Computed values

r²SCAN+rVV10 gives BaSnBr3F (P21/m) a V/N of 31.6 Å³ per atom.
Measurements on Ag5SbS4 (Cmc21) find a band gap of 1.6 eV (stephanite). hybrid DFT (HSE06) predicts that stephanite (Ag5SbS4) has a calculated band gap of 1.56 eV.